DFT results

AlB2N2P in I-4m2, #119, -1.2% uniaxial strain along [100] | r2SCAN meta-GGA | direction-averaged hole mass m_h (harmonic mean): 0.366 m_e
Ru3Cu in P-6m2, #187 | r2SCAN meta-GGA | resistivity ρ at 300 K: 10.3 μΩ-cm
RbYS2 in R-3m, #166, -2% biaxial strain in the (0001) plane | DFT (PBEsol) | bulk modulus: 52 GPa
YScAl2N4 in R-3m, #166 | PET-MAD-S 1.6 (machine-learned potential) | lowest optical phonon frequency at Γ (imaginary shown as negative): 120.4 cm^-1
Ta3Ru2Al in P4/mmm, #123 | DFT (PBEsol) | D(E) averaged from about 0.2 eV below to about 0.2 eV above E_F: 0.686 states/eV per atom | Voigt–Reuss–Hill shear modulus: 85.65 GPa | VRH Young's modulus: 225.0 GPa | C11: 401.2 GPa | C12: 100.4 GPa | C13: 140.7 GPa
CsK2P in Fm-3m | AM05 (remark: doubtful) | direction-averaged hole mass m_h (harmonic mean): 0.828 m_e
NbMo in P4/nmm, #129, 2 + 2 superlattice | DFT (PBEsol) | resistivity ρ at 300 K: 4.7 μΩ-cm
alpha-tantalum hemicarbide | DFT (PBEsol) (remark: doubtful) | Fermi-surface average of v_F: 4.046 10⁵ m/s